r²SCAN+rVV10 predicts that La6AgTe8 [R-3] has an avg. Bader charge (Ag) of 0.18 e, an avg. Bader charge (La) of 1.57 e and an avg. Bader charge (Te) of -1.20 e.
DFT-r2SCAN gives the Co-Pt-Zn compound CoPt2Zn8 [Immm, orthorhombic] an avg. Bader charge (Co) of -0.11 e, an avg. Bader charge (Pt) of -1.15 e and an avg. Bader charge (Zn) of 0.30 e.